DFT results

## gas-phase reaction MoF5(SH) → MoF5 + SH
a collision-limit estimate on ωB97M-V//PBE0-D3(BJ) results
remark: not checked against measurements
log10 of an upper bound on the high-pressure rate constant in s⁻¹ at 200 °C: 7.0
log10 of an upper bound on the high-pressure rate constant in s⁻¹ at 300 °C: 9.0
log10 of an upper bound on the high-pressure rate constant in s⁻¹ at 400 °C: 10.4

## gas-phase reaction TiCl3(NSi2H6) → TiCl3 + NSi2H6, NSi2H6: disilylamido
a collision-limit estimate on PBE0-D3(BJ) results
remark: not checked against measurements
log10 of an upper bound on the high-pressure rate constant in s⁻¹ at 200 °C: -19.3
log10 of an upper bound on the high-pressure rate constant in s⁻¹ at 300 °C: -12.5
log10 of an upper bound on the high-pressure rate constant in s⁻¹ at 400 °C: -7.8

## gas-phase reaction SiF4(NHMe2) → SiF4 + HNMe2
a collision-limit estimate on r²SCAN-D4//PBE0-D3(BJ) results
remark: not checked against measurements
log10 of an upper bound on the high-pressure rate constant in s⁻¹ at 200 °C: 12.0

## gas-phase reaction V(nPr)4 → V(nPr)3 + nPr
a collision-limit estimate on ωB97M(2)//PBE0-D3(BJ) results
remark: not checked against measurements
log10 of an upper bound on the high-pressure rate constant in s⁻¹ at 200 °C: -2.5
log10 of an upper bound on the high-pressure rate constant in s⁻¹ at 300 °C: 1.5
log10 of an upper bound on the high-pressure rate constant in s⁻¹ at 400 °C: 4.3

## gas-phase reaction Zr(OH)3 → Zr(OH)2 + OH
a collision-limit estimate on PBE0-D3(BJ) results
remark: not checked against measurements; a ground state's spin is unsure
log10 of an upper bound on the high-pressure rate constant in s⁻¹ at 200 °C: -43.7
log10 of an upper bound on the high-pressure rate constant in s⁻¹ at 300 °C: -33.2
log10 of an upper bound on the high-pressure rate constant in s⁻¹ at 400 °C: -25.8

## gas-phase reaction [Sn(OMe)2]2 → 2 Sn(OMe)2
a collision-limit estimate on ωB97M(2)//PBE0-D3(BJ) results
remark: not checked against measurements
log10 of an upper bound on the high-pressure rate constant in s⁻¹ at 200 °C: 1.0
log10 of an upper bound on the high-pressure rate constant in s⁻¹ at 300 °C: 4.2
log10 of an upper bound on the high-pressure rate constant in s⁻¹ at 400 °C: 6.5

## gas-phase reaction Mo(PF3)6 → Mo(PF3)5 + PF3
a collision-limit estimate on PBE0-D3(BJ) results
remark: not checked against measurements
log10 of an upper bound on the high-pressure rate constant in s⁻¹ at 200 °C: -0.2
log10 of an upper bound on the high-pressure rate constant in s⁻¹ at 300 °C: 3.5
log10 of an upper bound on the high-pressure rate constant in s⁻¹ at 400 °C: 6.0

## gas-phase reaction SnMe4 → SnMe3 + Me
a collision-limit estimate on r²SCAN-D4//PBE0-D3(BJ) results
remark: not checked against measurements
log10 of an upper bound on the high-pressure rate constant in s⁻¹ at 200 °C: -10.6
log10 of an upper bound on the high-pressure rate constant in s⁻¹ at 300 °C: -5.5
log10 of an upper bound on the high-pressure rate constant in s⁻¹ at 400 °C: -1.9

## the gas-phase reaction HfCl3(hmds) → HfCl3 + hmds, hmds: bis(trimethylsilyl)amido
a collision-limit estimate on r²SCAN-D4//PBE0-D3(BJ) results
remark: not checked against measurements
log10 of an upper bound on the high-pressure rate constant in s⁻¹ at 200 °C: -29.3
log10 of an upper bound on the high-pressure rate constant in s⁻¹ at 300 °C: -20.6
log10 of an upper bound on the high-pressure rate constant in s⁻¹ at 400 °C: -14.5

## gas-phase reaction AlBr2 → AlBr + Br
a collision-limit estimate on ωB97M-V//PBE0-D3(BJ) results
remark: not checked against measurements
log10 of an upper bound on the high-pressure rate constant in s⁻¹ at 200 °C: -7.7
log10 of an upper bound on the high-pressure rate constant in s⁻¹ at 300 °C: -3.7
log10 of an upper bound on the high-pressure rate constant in s⁻¹ at 400 °C: -0.9

## the gas-phase reaction In(SiH3)Cl2 → In(SiH3)Cl + Cl
a collision-limit estimate on CCSD(T)//PBE0-D3(BJ) results
remark: not checked against measurements
log10 of an upper bound on the high-pressure rate constant in s⁻¹ at 200 °C: -23.8
log10 of an upper bound on the high-pressure rate constant in s⁻¹ at 300 °C: -16.6
log10 of an upper bound on the high-pressure rate constant in s⁻¹ at 400 °C: -11.5

## the gas-phase reaction Rh(EtCp)(C2H4)2 → Rh(EtCp)(C2H4) + C2H4
a collision-limit estimate on PBE0-D3(BJ) results
remark: not checked against measurements
log10 of an upper bound on the high-pressure rate constant in s⁻¹ at 200 °C: 0.1
log10 of an upper bound on the high-pressure rate constant in s⁻¹ at 300 °C: 3.3
log10 of an upper bound on the high-pressure rate constant in s⁻¹ at 400 °C: 5.6

## gas-phase reaction TiCl3(NH2) → TiCl2(NH2) + Cl
a collision-limit estimate on PBE0-D3(BJ) results
remark: not checked against measurements
log10 of an upper bound on the high-pressure rate constant in s⁻¹ at 200 °C: -25.7
log10 of an upper bound on the high-pressure rate constant in s⁻¹ at 300 °C: -18.4
log10 of an upper bound on the high-pressure rate constant in s⁻¹ at 400 °C: -13.2

## gas-phase reaction Hf(MeCp)(OiPr)3 → Hf(MeCp)(OiPr)2 + OiPr
a collision-limit estimate on ωB97M(2)//PBE0-D3(BJ) results
remark: not checked against measurements
log10 of an upper bound on the high-pressure rate constant in s⁻¹ at 200 °C: -32.9
log10 of an upper bound on the high-pressure rate constant in s⁻¹ at 300 °C: -23.7
log10 of an upper bound on the high-pressure rate constant in s⁻¹ at 400 °C: -17.1

## gas-phase reaction SiH3(OSiMe3) → SiH3 + OSiMe3
a collision-limit estimate on CCSD(T)//PBE0-D3(BJ) results
remark: not checked against measurements
log10 of an upper bound on the high-pressure rate constant in s⁻¹ at 200 °C: -41.1
log10 of an upper bound on the high-pressure rate constant in s⁻¹ at 300 °C: -30.7
log10 of an upper bound on the high-pressure rate constant in s⁻¹ at 400 °C: -23.3

## gas-phase reaction TaF3(OH)2 → TaF3(OH) + OH
a collision-limit estimate on ωB97M-V//PBE0-D3(BJ) results
remark: not checked against measurements
log10 of an upper bound on the high-pressure rate constant in s⁻¹ at 200 °C: -34.0
log10 of an upper bound on the high-pressure rate constant in s⁻¹ at 300 °C: -24.9
log10 of an upper bound on the high-pressure rate constant in s⁻¹ at 400 °C: -18.5

## gas-phase reaction V(NtBu)F3 → V(NtBu)F2 + F
a collision-limit estimate on ωB97M-V//PBE0-D3(BJ) results
remark: not checked against measurements
log10 of an upper bound on the high-pressure rate constant in s⁻¹ at 200 °C: -34.0
log10 of an upper bound on the high-pressure rate constant in s⁻¹ at 300 °C: -24.9
log10 of an upper bound on the high-pressure rate constant in s⁻¹ at 400 °C: -18.5

## the gas-phase reaction SbCl3(NHMe2) → SbCl3 + HNMe2
a collision-limit estimate on CCSD(T)//PBE0-D3(BJ) results
remark: not checked against measurements
log10 of an upper bound on the high-pressure rate constant in s⁻¹ at 200 °C: 11.7
log10 of an upper bound on the high-pressure rate constant in s⁻¹ at 300 °C: 12.8

## the gas-phase reaction Sc(tBu)Cl2 → ScCl2 + tBu
a collision-limit estimate on ωB97M-V//PBE0-D3(BJ) results
remark: not checked against measurements
log10 of an upper bound on the high-pressure rate constant in s⁻¹ at 200 °C: -7.9
log10 of an upper bound on the high-pressure rate constant in s⁻¹ at 300 °C: -3.1
log10 of an upper bound on the high-pressure rate constant in s⁻¹ at 400 °C: 0.2

## gas-phase reaction Hf(SiH3)(OMe)3 → Hf(OMe)3 + SiH3
a collision-limit estimate on CCSD(T)//PBE0-D3(BJ) results
remark: not checked against measurements
log10 of an upper bound on the high-pressure rate constant in s⁻¹ at 200 °C: -11.3
log10 of an upper bound on the high-pressure rate constant in s⁻¹ at 300 °C: -5.9
log10 of an upper bound on the high-pressure rate constant in s⁻¹ at 400 °C: -2.1

## gas-phase reaction Li(NH2) → Li + NH2
a collision-limit estimate on r²SCAN-D4//PBE0-D3(BJ) results
remark: not checked against measurements
log10 of an upper bound on the high-pressure rate constant in s⁻¹ at 200 °C: -15.2
log10 of an upper bound on the high-pressure rate constant in s⁻¹ at 300 °C: -9.8
log10 of an upper bound on the high-pressure rate constant in s⁻¹ at 400 °C: -6.0

## gas-phase reaction Ru(mmp)2 → Ru(mmp) + mmp, mmp: 1-methoxy-2-methyl-2-propoxo
a collision-limit estimate on r²SCAN-D4//PBE0-D3(BJ) results
remark: not checked against measurements
log10 of an upper bound on the high-pressure rate constant in s⁻¹ at 200 °C: -24.6
log10 of an upper bound on the high-pressure rate constant in s⁻¹ at 300 °C: -16.5
log10 of an upper bound on the high-pressure rate constant in s⁻¹ at 400 °C: -10.7

## gas-phase reaction Pt(mmp)2 → Pt(mmp) + mmp, mmp: 1-methoxy-2-methyl-2-propoxo
a collision-limit estimate on CCSD(T)//PBE0-D3(BJ) results
remark: not checked against measurements
log10 of an upper bound on the high-pressure rate constant in s⁻¹ at 200 °C: -25.2
log10 of an upper bound on the high-pressure rate constant in s⁻¹ at 300 °C: -16.8
log10 of an upper bound on the high-pressure rate constant in s⁻¹ at 400 °C: -11.0

## gas-phase reaction W(NtBu)2(NMe2)2 → W(NtBu)2(NMe2) + NMe2
a collision-limit estimate on ωB97M-V//PBE0-D3(BJ) results
remark: not checked against measurements
log10 of an upper bound on the high-pressure rate constant in s⁻¹ at 200 °C: -17.7
log10 of an upper bound on the high-pressure rate constant in s⁻¹ at 300 °C: -11.1
log10 of an upper bound on the high-pressure rate constant in s⁻¹ at 400 °C: -6.4

## gas-phase reaction GaMe2(nBu) → GaMe2 + nBu
a collision-limit estimate on PBE0-D3(BJ) results
remark: not checked against measurements
log10 of an upper bound on the high-pressure rate constant in s⁻¹ at 200 °C: -11.7
log10 of an upper bound on the high-pressure rate constant in s⁻¹ at 300 °C: -6.2
log10 of an upper bound on the high-pressure rate constant in s⁻¹ at 400 °C: -2.3

## gas-phase reaction Ru(vtms)(CO)4 → Ru(CO)4 + SiMe3(vinyl), vtms: vinyltrimethylsilane
a collision-limit estimate on CCSD(T)//PBE0-D3(BJ) results
remark: not checked against measurements
log10 of an upper bound on the high-pressure rate constant in s⁻¹ at 200 °C: 5.4
log10 of an upper bound on the high-pressure rate constant in s⁻¹ at 300 °C: 8.0
log10 of an upper bound on the high-pressure rate constant in s⁻¹ at 400 °C: 9.8

## gas-phase reaction NbF4 → NbF3 + F
a collision-limit estimate on r²SCAN-D4//PBE0-D3(BJ) results
remark: not checked against measurements; a ground state's spin is unsure
log10 of an upper bound on the high-pressure rate constant in s⁻¹ at 200 °C: -44.9
log10 of an upper bound on the high-pressure rate constant in s⁻¹ at 300 °C: -34.1
log10 of an upper bound on the high-pressure rate constant in s⁻¹ at 400 °C: -26.5

## gas-phase reaction GaCl2(SMe) → GaCl2 + SMe
a collision-limit estimate on ωB97M-V//PBE0-D3(BJ) results
remark: not checked against measurements
log10 of an upper bound on the high-pressure rate constant in s⁻¹ at 200 °C: -16.2
log10 of an upper bound on the high-pressure rate constant in s⁻¹ at 300 °C: -10.1
log10 of an upper bound on the high-pressure rate constant in s⁻¹ at 400 °C: -5.9

## gas-phase reaction NiCl2(PMe3)2 → NiCl(PMe3)2 + Cl
a collision-limit estimate on ωB97M(2)//PBE0-D3(BJ) results
remark: not checked against measurements; a ground state's spin is unsure
log10 of an upper bound on the high-pressure rate constant in s⁻¹ at 200 °C: -20.5
log10 of an upper bound on the high-pressure rate constant in s⁻¹ at 300 °C: -13.8
log10 of an upper bound on the high-pressure rate constant in s⁻¹ at 400 °C: -9.1

## gas-phase reaction Ti(NHMe)(OMe)3 → Ti(OMe)3 + NHMe
a collision-limit estimate on ωB97M-V//PBE0-D3(BJ) results
remark: not checked against measurements
log10 of an upper bound on the high-pressure rate constant in s⁻¹ at 200 °C: -12.3
log10 of an upper bound on the high-pressure rate constant in s⁻¹ at 300 °C: -6.6
log10 of an upper bound on the high-pressure rate constant in s⁻¹ at 400 °C: -2.6

## gas-phase reaction [Cu(OEt)]2 → 2 Cu(OEt)
a collision-limit estimate on r²SCAN-D4//PBE0-D3(BJ) results
remark: not checked against measurements
log10 of an upper bound on the high-pressure rate constant in s⁻¹ at 200 °C: -7.3
log10 of an upper bound on the high-pressure rate constant in s⁻¹ at 300 °C: -2.6
log10 of an upper bound on the high-pressure rate constant in s⁻¹ at 400 °C: 0.6

## gas-phase reaction BiCl2(hmds) → BiCl2 + hmds, hmds: bis(trimethylsilyl)amido
a collision-limit estimate on ωB97M-V//PBE0-D3(BJ) results
remark: not checked against measurements
log10 of an upper bound on the high-pressure rate constant in s⁻¹ at 200 °C: -7.8
log10 of an upper bound on the high-pressure rate constant in s⁻¹ at 300 °C: -2.8
log10 of an upper bound on the high-pressure rate constant in s⁻¹ at 400 °C: 0.7